diamond cubic silicon in #227, pair made of a substitutional In dopant and a substitutional S dopant (In$_\text{Si}$–S$_\text{Si}$), in its lowest form at each charge by DFT-HSE06 => transition level above the valence band top at a hydrostatic volume change of -1.5% (+1/0) 0.931 eV, transition level above the valence band top at a hydrostatic volume change of +1.5% (+1/0) 0.944 eV, transition level above the valence band top at -2% biaxial strain in the (001) plane in the most favourable orientation (+1/0) 0.786 eV, transition level above the valence band top at +2% biaxial strain in the (001) plane in the most favourable orientation (+1/0) 0.734 eV, transition level above the valence band top at -1% strain under uniaxial stress along [110] in the most favourable orientation (+1/0) 0.845 eV, transition level above the valence band top at +1% strain under uniaxial stress along [110] in the most favourable orientation (+1/0) 0.872 eV